{"formula": "reaction Rh(CH2CHCHCH2)Cp(g) + 1/2 CH3OH(g) → Rh(s) + CH2CHCHCH2(g) + 1/2 HCHO(g) + 5/2 C2H2(g) + 1/2 H2(g)", "xc": "ωB97M-V with measured sublimation enthalpies", "remark": "this method missed its lab check", "ΔrH(298 K) [eV]": 4.77}
{"formula": "the reaction 11/2 AlH3(N(CH3)3)(g) + TaF5(g) → Al3Ta(s) + 5/2 AlHF2(g) + 11/2 N(CH3)3(g) + 7 H2(g)", "xc": "ωB97M(2) with measured sublimation enthalpies and rev-vdW-DF2's formation energy of the solid", "remark": "the same calculation in ωB97M-V missed its lab check", "ΔrH(298 K) [eV]": -0.81}
{"formula": "Ru(PF3)5/NH3 process for Ru, Ru(PF3)5(g) + 10 NH3(g) → Ru(s) + 5 N2(g) + 5 PH3(g) + 15 HF(g)", "xc": "CCSD(T) with measured sublimation enthalpies", "ΔrH(298 K) [eV]": 13.98}
{"formula": "reaction Ni(acac)2(g) + Si2H6(g) → NiSi2(s) + 2 CH3C(O)CHCCH2(g) + 2 H2(g) + 2 H2O(g)", "case": "acac: acetylacetonate", "xc": "ωB97M(2) with measured sublimation enthalpies and rev-vdW-DF2's formation energy of the solid", "remark": "the same calculation in ωB97M-V missed its lab check", "ΔrH(298 K) [eV]": 2.06}
{"formula": "reaction WBr5(g) + 9/2 SiH4(g) → WSi2(s) + 5/2 SiBr2(g) + 9 H2(g)", "xc": "ωB97M(2) with measured sublimation enthalpies and rev-vdW-DF2's formation energy of the solid", "remark": "the same calculation in ωB97M-V missed its lab check", "ΔrH(298 K) [eV]": -0.78}
{"formula": "reaction Ir(CH2CHCHCH2)Cp(g) + 3 CH3OH(g) → Ir(s) + 9/2 C2H2(g) + 3 CO(g) + 7 H2(g)", "xc": "CCSD(T) with measured sublimation enthalpies", "ΔrH(298 K) [eV]": 10.95}
{"formula": "the reaction Rh(CH2CHCH2)(CO)2(g) + AlI3(g) + 1/2 H2(g) → RhAl(s) + CH3CHCH2(g) + 2 CO(g) + 3/2 I2(g)", "xc": "ωB97M(2) with measured sublimation enthalpies and rev-vdW-DF2's formation energy of the solid", "remark": "the same calculation in ωB97M-V missed its lab check", "ΔrH(298 K) [eV]": 1.21}
{"formula": "the reaction 3 Al(CH3CH(CH2)CH3)3(g) + Cu(P(CH3)3)Cp(g) → CuAl2(s) + Al(CH3CH(CH2)CH3)2Cp(g) + 7 CH3C(CH2)CH3(g) + P(CH3)3(g) + 7/2 H2(g)", "xc": "ωB97M-V with measured sublimation enthalpies and rev-vdW-DF2's formation energy of the solid", "remark": "this method missed its lab check", "ΔrH(298 K) [eV]": 3.76}